With DFT (r2SCAN), we obtain for monoclinic Sn3Sr2O8 (No. 12) a bulk modulus of 114 GPa.

Calculations on hexagonal K3P (No. 194) with GW (G0W0 from r2SCAN) yield a calculated least direct gap of 1.16 eV, a quasiparticle weight at valence top of 0.67 and a quasiparticle weight at conduction bottom of 0.75.

With DFT (r2SCAN), we obtain for rhombohedral Pt7La3B2 (No. 166) a width of hyperbolic range of 0.00 eV and a mean interband ε2 from 800 to 2500 nm of 34.

With DFT (r2SCAN), we obtain for Fe2Ni5Ga (Fmmm) an electrons per atom (filled shells, Fe 3d) of 6.6, a band centre from the Fermi level (filled shells, Fe 3d) of -3.33 eV, an electrons per atom (filled shells, Ni 3d) of 8.8, a band centre from the Fermi level (filled shells, Ni 3d) of -2.22 eV, an electrons per atom (filled shells, Ga 4s) of 1.3 and a band centre from the Fermi level (filled shells, Ga 4s) of -7.85 eV.

With DFT (r2SCAN), we obtain for tetragonal SnInMg2Ba (No. 129) a mean Bader basin volume (Ba) of 30.3 Å³, a mean Bader basin volume (Mg) of 9.1 Å³, a mean Bader basin volume (In) of 42.5 Å³ and a mean Bader basin volume (Sn) of 55.4 Å³.

Calculations on tetragonal Ga2Pt9Pd (No. 123) with DFT (r2SCAN) yield a shear modulus of 59.3 GPa, a Young's modulus of 164 GPa, a Poisson ratio of 0.39, a density of 18.4 g/cm³, a hydrostatic bulk modulus of 243 GPa and a universal anisotropy index of 0.34.

Calculations on hexagonal InNiY (No. 189) with DFT (r2SCAN) yield an elastic constant (C11) of 128 GPa, an elastic constant (C12) of 72.4 GPa, an elastic constant (C13) of 81.7 GPa, an elastic constant (C33) of 111 GPa and an elastic constant (C44) of 54.1 GPa.

Calculations on tetragonal VO9H4P2 (No. 130) with r2SCAN+U yield a net magnetic moment of 0.00 μB per atom.

With DFT (r2SCAN), we obtain for orthorhombic Ti2Y2LiO5S2 (No. 71) an elastic constant (C11) of 244 GPa, an elastic constant (C12) of 86.6 GPa, an elastic constant (C13) of 86.0 GPa, an elastic constant (C22) of 302 GPa, an elastic constant (C23) of 86.5 GPa and an elastic constant (C33) of 192 GPa.

Calculations on monoclinic La4GeSbTe2 (No. 10) with r2SCAN+rVV10 yield a permittivity at 633 nm (ε1) of 7.3 and a permittivity at 633 nm (ε2) of 6.7.

With DFT (r2SCAN), we obtain for trigonal Al51Cr7Ca4 (No. 164) a states at the Fermi level of 0.34 per eV per atom.

Calculations on monoclinic ZnTlLiTe2 (No. 12) with r2SCAN+rVV10 shifted to the HSE06 gap yield a refractive index at 589 nm (along a) of 3.22, a refractive index at 589 nm (along b) of 3.46 and a refractive index at 589 nm (perpendicular to the ab plane) of 3.63.

Calculations on monoclinic AuCd2Li3O6 (No. 12) with DFT (r2SCAN) yield a hole mass (at 15° from the normal to the ab plane) of 1.7 m_e, a hole mass (at 15° from a) of 2.2 m_e and a hole mass (along b) of 2.3 m_e.

With r2SCAN+U, we obtain for CrVO4 (C2/m) a magnetisation of 0.51 T.

Calculations on tetragonal Cu9SrSi2 (No. 141) with DFT (r2SCAN) yield a colour CIELAB (L*) of 78, a colour CIELAB (a*) of 8, a colour CIELAB (b*) of 1 and a colour CIELAB (C*) of 9.

With DFT (r2SCAN), we obtain for trigonal PtPdBaO6 (No. 149) an energy above hull of 85 meV/atom, a cohesive energy of 4.27 eV/atom, a density of 6.51 g/cm³ and a formation energy with spin-orbit coupling of -1.078 eV/atom.

With DFT (r2SCAN), we obtain for Cs2I3O8(IO3) (P63) a mean Bader basin volume (Cs) of 37.2 Å³, a mean Bader basin volume (I) of 15.8 Å³ and a mean Bader basin volume (O) of 16.6 Å³.

With DFT (r2SCAN), we obtain for tetragonal Zn2Pd9W (No. 123) an interband ε2 (0.5 eV) of 68, an interband ε2 (0.75 eV) of 56, an interband ε2 (1 eV) of 48, an interband ε2 (1.25 eV) of 42, an interband ε2 (1.5 eV) of 45 and an interband ε2 (2 eV) of 30.

With DFT (r2SCAN), we obtain for tetragonal Zn5Ag3Ca2 (No. 115) an absorption of a small sphere in water (400 to 700 nm) of 24 μm²/μm³ and an absorption of a small sphere in water (700 to 1350 nm) of 2.4 μm²/μm³.

Calculations on tetragonal CuZrMgSc (No. 99) with DFT (r2SCAN) yield a wavelength (dip in reflectance) of 500 nm and a reflectance (dip in reflectance) of 57 %.

With r2SCAN+U, we obtain for monoclinic BaVP2O8 (No. 12) a mean electron effective mass of 5.30 electron masses.

Calculations on monoclinic Mn2Ge2O7 (No. 12) with r2SCAN+U yield an electron density of states mass of 5.5 m_e, an effective density of conduction states at 300 K of 3.2e+20 per cm³, a distance to the next conduction band of its spin of 0.92 eV, a hole mass of 1.1 m_e, a hole density of states mass of 1.9 m_e and an effective density of valence states at 300 K of 6.7e+19 per cm³.

Calculations on Cr2Ru2N (R-3m) with DFT (r2SCAN) yield a states at the Fermi level per eV per atom of its element (Cr 3d) of 0.63, a states at the Fermi level per eV per atom of its element (Ru 4d) of 0.72 and a states at the Fermi level per eV per atom of its element (N 2p) of 0.094.

Calculations on tetragonal Ga3ZnRh4Ca2 (No. 115) with DFT (r2SCAN) yield a plasma frequency of 3.59 eV, a rms Fermi velocity of 5.29 ×10⁵ m/s, a resistivity times mean free path of 21.0 ×10⁻¹⁶ Ω m², a lowest plasma frequency of 2.94 eV, a highest plasma frequency of 3.88 eV and a resistivity times mean free path along best axis of 18.3 ×10⁻¹⁶ Ω m².